With DFT-r2SCAN, we obtain for Sc4GaCSb [Cmcm, #63] an electron occupation of the 2p subshell per carbon atom of 3.5, a C 2p-band center vs. E_F (occupied states) of -2.94 eV, an electron occupation of the 5s subshell per antimony atom of 1.6, a Sb 5s-band center vs. E_F (occupied states) of -10.06 eV, an electron occupation of the 5p subshell per antimony atom of 4.0 and a Sb 5p-band center vs. E_F (occupied states) of -3.27 eV. Calculations on PdPt6Sb2 [Immm, #71] with DFT-r2SCAN yield a volume of 17.4 Å³/atom.